First-principles data

LuSeF (Cmcm)
functional: DFT (r2SCAN)
mean electronic relative permittivity: 4.834
long-wavelength refractive index (mean over directions): 2.199

Al3NP2 (Imm2)
functional: SevenNet-0+D3(BJ) (machine-learned potential)
elastic Debye temperature: 470.5 K

ordered Ge0.25Sn0.125Si0.625 (Cm)
functional: r²SCAN+rVV10
remark: doubtful: it includes the strain energy of another functional's geometry
energy of formation: 0.2 eV/atom

CoGe2 (Fm-3m)
functional: DFT-LDA
lowest optical phonon at the zone centre (negative if imaginary): 180.6 cm⁻¹